DFT results

Formula & Space group & System & Functional & Remark & Result \\
\hline
TaP & I41md & free-standing 0.65 nm thick (112) film, 6 atomic layers, unlike faces with the top one Ta-terminated & PBEsol on rescaled r2SCAN geometries & this method missed its lab check on elements' work functions & average work function of the top and bottom surfaces 4.33 eV \\
initially bare Cu(111), after adsorbing 6.1 I per nm² & - & 0.66 nm² cell & rev-vdW-DF2//r2SCAN+rVV10 & r2SCAN+rVV10 missed its lab check on level shifts & φ 4.78 eV; work-function difference, modified minus unmodified surface -0.28 eV \\
tantalum & Im-3m, #229 & freestanding 1.24-nm-diameter nanowire oriented along the [111] direction, 19 atoms per period & RPBE on rescaled r2SCAN geometries & this method missed its lab check on elements' work functions & electron work function 4.05 eV \\
pseudomorphic Ni film on Co(0001) & - & film thickness 1 ML & r2SCAN+rVV10 & - & E$_{vac}$ − E$_{F}$ 4.77 eV; shortest distance between the first layer and substrate Co atoms 2.44 angstrom; Bader atomic charge averaged over the first layer -0.09 e; magnitude of the Hirshfeld spin moment per top-layer atom 0.82 μB; E$_{d}$ − E$_{F}$ of the surface layer -1.92 eV \\
pseudomorphic Ti on clean W-terminated WC(0001) & - & film thickness 1 ML & r2SCAN+rVV10 & - & E$_{vac}$ − E$_{F}$ 4.05 eV; shortest distance between the first layer and substrate W atoms 2.72 angstrom; Bader atomic charge averaged over the first layer 0.45 e; magnitude of the Hirshfeld spin moment per top-layer atom 1.25 μB; E$_{d}$ − E$_{F}$ of the surface layer 1.34 eV \\
CH$_{3}$O overlayer on Mo(110) & - & periodic surface cell of 1.12 square nanometres & rev-vdW-DF2 & the surface itself rearranges; at best metastable in rev-vdW-DF2; a forced packing, past saturation & φ (coverage 13.4 nm⁻²) 2.97 eV; q$_{Bader}$ per adsorbate (average, 13.4 nm⁻²) -0.59 e \\
adlayer of I atoms on Mo/Si-terminated t-MoSi$_{2}$(110) & - & periodic surface cell of 1.25 square nanometres & rev-vdW-DF2 & - & φ (coverage 3.2 nm⁻²) 5.34 eV; q$_{Bader}$ per adsorbate (average, 3.2 nm⁻²) -0.33 e; φ (coverage 4.0 nm⁻²) 5.44 eV; q$_{Bader}$ per adsorbate (average, 4.0 nm⁻²) -0.31 e; φ (coverage 4.8 nm⁻²) 5.50 eV; q$_{Bader}$ per adsorbate (average, 4.8 nm⁻²) -0.30 e \\
adlayer of CO on the Si termination of Mo$_{3}$Si(110) & - & periodic surface cell of 1.35 square nanometres & rev-vdW-DF2 & - & φ (coverage 0.7 nm⁻²) 4.89 eV; q$_{Bader}$ per adsorbate (average, 0.7 nm⁻²) -0.33 e; φ (coverage 3.0 nm⁻²) 5.27 eV; q$_{Bader}$ per adsorbate (average, 3.0 nm⁻²) -0.31 e; φ (coverage 5.9 nm⁻²) 5.59 eV; q$_{Bader}$ per adsorbate (average, 5.9 nm⁻²) -0.30 e \\
Pd on free-standing graphene with an N_4 divacancy (N substituting rim carbons) & - & adatom at its adsorption site, supercell with 70 sheet atoms & r2SCAN+rVV10 & - & adatom-side work function 4.20 eV \\
pseudomorphic Re film on Fe(100) & - & 3-ML overlayer & r2SCAN+rVV10 & - & E$_{vac}$ − E$_{F}$ 4.72 eV; shortest distance between the first layer and substrate Fe atoms 2.53 angstrom; Bader atomic charge averaged over the first layer -0.14 e; magnitude of the Hirshfeld spin moment per top-layer atom 0.01 μB; E$_{d}$ − E$_{F}$ of the surface layer -0.73 eV \\
CHC overlayer on NiSi(111) with both Ni and Si exposed & - & periodic surface cell of 1.16 square nanometres & rev-vdW-DF2 & the surface itself rearranges & φ (coverage 6.0 nm⁻²) 3.85 eV; q$_{Bader}$ per adsorbate (average, 6.0 nm⁻²) -1.88 e; φ (coverage 6.9 nm⁻²) 3.76 eV; q$_{Bader}$ per adsorbate (average, 6.9 nm⁻²) -1.92 e; φ (coverage 9.5 nm⁻²) 3.60 eV; q$_{Bader}$ per adsorbate (average, 9.5 nm⁻²) -1.59 e \\
OH-covered Sc/Si-terminated ScSi(010) (c < a < b setting) & - & periodic surface cell of 1.16 square nanometres & rev-vdW-DF2 & the surface itself rearranges; may be far too high, as forms that rebuild the surface were set aside & φ (coverage 14.6 nm⁻²) 3.41 eV; q$_{Bader}$ per adsorbate (average, 14.6 nm⁻²) -0.71 e; φ (coverage 15.5 nm⁻²) 2.93 eV; q$_{Bader}$ per adsorbate (average, 15.5 nm⁻²) -0.74 e \\